Simulation summary

Q: What does DFT (r2SCAN) give for Mg2Co3Ga (space group P63/mmc)?
A: The imaginary part of the interband dielectric function at 3 eV is 11 and the imaginary part of the interband dielectric function at 5 eV is 7.1.

Task: estimate the DFT (r2SCAN) result for Ba₃Au₄Zn₂ (space group C2/m, No. 12).
Answer: imaginary part of the interband dielectric function at 3 eV 4.9 and imaginary part of the interband dielectric function at 5 eV 5.5

Q: What does DFT (r2SCAN) give for La₆Au₃N₂ (space group I4/mmm, No. 139)?
A: The imaginary part of the interband dielectric function at 3 eV is 6.0 and the imaginary part of the interband dielectric function at 5 eV is 7.6.

Task: estimate the DFT (r2SCAN) result for Sr₂IrGa₇ (space group P4̄m2, No. 115).
Answer: imaginary part of the interband dielectric function at 3 eV 14 and imaginary part of the interband dielectric function at 5 eV 7.3

Q: What does DFT (r2SCAN) give for Ca₃Ga₂Ge₄ (space group C2/m, No. 12)?
A: The imaginary part of the interband dielectric function at 3 eV is 26 and the imaginary part of the interband dielectric function at 5 eV is 7.4.

Task: estimate the DFT (r2SCAN) result for cementite (triiron carbide) (space group Pnma, No. 62).
Answer: imaginary part of the interband dielectric function at 0.5 eV 70, imaginary part of the interband dielectric function at 0.75 eV 61, imaginary part of the interband dielectric function at 1 eV 45, imaginary part of the interband dielectric function at 1.25 eV 39, imaginary part of the interband dielectric function at 1.5 eV 32 and imaginary part of the interband dielectric function at 2 eV 24

Q: What does DFT (r2SCAN) give for Pt₂Cu (space group Pnma, No. 62)?
A: The imaginary part of the interband dielectric function at 3 eV is 11 and the imaginary part of the interband dielectric function at 5 eV is 5.2.

Task: estimate the DFT (r2SCAN) result for Mg4GaAl (space group Amm2).
Answer: imaginary part of the interband dielectric function at 3 eV 5.8 and imaginary part of the interband dielectric function at 5 eV 1.1

Q: What does DFT (r2SCAN) give for Zr2NiGeSi (space group C2/m)?
A: The imaginary part of the interband dielectric function at 0.5 eV is 43, the imaginary part of the interband dielectric function at 0.75 eV is 29, the imaginary part of the interband dielectric function at 1 eV is 24, the imaginary part of the interband dielectric function at 1.25 eV is 23, the imaginary part of the interband dielectric function at 1.5 eV is 22 and the imaginary part of the interband dielectric function at 2 eV is 21.

Task: estimate the DFT (r2SCAN) result for NbPt₅Zn (space group P4/mmm, No. 123).
Answer: imaginary part of the interband dielectric function at 0.5 eV 5.4, imaginary part of the interband dielectric function at 0.75 eV 10, imaginary part of the interband dielectric function at 1 eV 21, imaginary part of the interband dielectric function at 1.25 eV 32, imaginary part of the interband dielectric function at 1.5 eV 31 and imaginary part of the interband dielectric function at 2 eV 35

Task: estimate the DFT (r2SCAN) result for Zr3Ge2 (space group P4/mbm).
Answer: imaginary part of the interband dielectric function at 3 eV 14 and imaginary part of the interband dielectric function at 5 eV 12

Q: What does DFT (r2SCAN) give for La₂Au₃In (space group Fmmm, No. 69)?
A: The imaginary part of the interband dielectric function at 3 eV is 7.1 and the imaginary part of the interband dielectric function at 5 eV is 7.2.

Task: estimate the DFT (r2SCAN) result for SrRuRhP₂ (space group I4̄m2, No. 119).
Answer: imaginary part of the interband dielectric function at 0.5 eV 16, imaginary part of the interband dielectric function at 0.75 eV 7.6, imaginary part of the interband dielectric function at 1 eV 13, imaginary part of the interband dielectric function at 1.25 eV 15, imaginary part of the interband dielectric function at 1.5 eV 14 and imaginary part of the interband dielectric function at 2 eV 13

Q: What does DFT (r2SCAN) give for Ta₄Au₂CN (space group P3̄m1, No. 164)?
A: The imaginary part of the interband dielectric function at 3 eV is 18 and the imaginary part of the interband dielectric function at 5 eV is 8.5.

Task: estimate the DFT (r2SCAN) result for HfZr₂Pt₉ (space group P4/mmm, No. 123).
Answer: imaginary part of the interband dielectric function at 0.5 eV 0.44, imaginary part of the interband dielectric function at 0.75 eV 2.6, imaginary part of the interband dielectric function at 1 eV 7.5, imaginary part of the interband dielectric function at 1.25 eV 17, imaginary part of the interband dielectric function at 1.5 eV 27 and imaginary part of the interband dielectric function at 2 eV 35

Task: estimate the DFT (r2SCAN) result for Y₂NiAl₆Si₄ (space group R3̄m, No. 166).
Answer: imaginary part of the interband dielectric function at 0.5 eV 15, imaginary part of the interband dielectric function at 0.75 eV 22, imaginary part of the interband dielectric function at 1 eV 19, imaginary part of the interband dielectric function at 1.25 eV 17, imaginary part of the interband dielectric function at 1.5 eV 18 and imaginary part of the interband dielectric function at 2 eV 23

Q: What does DFT (r2SCAN) give for B2 YTl?
A: The imaginary part of the interband dielectric function at 0.5 eV is 16, the imaginary part of the interband dielectric function at 0.75 eV is 36, the imaginary part of the interband dielectric function at 1 eV is 51, the imaginary part of the interband dielectric function at 1.25 eV is 38, the imaginary part of the interband dielectric function at 1.5 eV is 28 and the imaginary part of the interband dielectric function at 2 eV is 26.

Q: What does DFT (r2SCAN) give for Y₄PdSn₃ (space group Pmm2, No. 25)?
A: The imaginary part of the interband dielectric function at 0.5 eV is 49, the imaginary part of the interband dielectric function at 0.75 eV is 42, the imaginary part of the interband dielectric function at 1 eV is 23, the imaginary part of the interband dielectric function at 1.25 eV is 20, the imaginary part of the interband dielectric function at 1.5 eV is 18 and the imaginary part of the interband dielectric function at 2 eV is 13.

Q: What does DFT (r2SCAN) give for Hf2Sb (space group I4/mmm)?
A: The imaginary part of the interband dielectric function at 3 eV is 22 and the imaginary part of the interband dielectric function at 5 eV is 10.

Q: What does DFT (r2SCAN) give for Ru2AlP (space group P4/mmm)?
A: The imaginary part of the interband dielectric function at 3 eV is 23 and the imaginary part of the interband dielectric function at 5 eV is 7.9.

Task: estimate the DFT (r2SCAN) result for FeCoIr2Be2Si2 (space group P-4m2).
Answer: imaginary part of the interband dielectric function at 0.5 eV 22, imaginary part of the interband dielectric function at 0.75 eV 16, imaginary part of the interband dielectric function at 1 eV 17, imaginary part of the interband dielectric function at 1.25 eV 16, imaginary part of the interband dielectric function at 1.5 eV 15 and imaginary part of the interband dielectric function at 2 eV 15

Q: What does r2SCAN+rVV10 give for Au3SbTe (space group R3m)?
A: The imaginary part of the interband dielectric function at 0.5 eV is 6.6, the imaginary part of the interband dielectric function at 0.75 eV is 5.5, the imaginary part of the interband dielectric function at 1 eV is 4.7, the imaginary part of the interband dielectric function at 1.25 eV is 3.6, the imaginary part of the interband dielectric function at 1.5 eV is 3.2 and the imaginary part of the interband dielectric function at 2 eV is 14.

Q: What does DFT (r2SCAN) give for La₂ZnGa (space group P4/mmm, No. 123)?
A: The imaginary part of the interband dielectric function at 0.5 eV is 47, the imaginary part of the interband dielectric function at 0.75 eV is 25, the imaginary part of the interband dielectric function at 1 eV is 37, the imaginary part of the interband dielectric function at 1.25 eV is 44, the imaginary part of the interband dielectric function at 1.5 eV is 36 and the imaginary part of the interband dielectric function at 2 eV is 23.

Q: What does DFT (r2SCAN) give for PdPt₈Cu₂ (space group C2/m, No. 12)?
A: The imaginary part of the interband dielectric function at 3 eV is 11 and the imaginary part of the interband dielectric function at 5 eV is 4.7.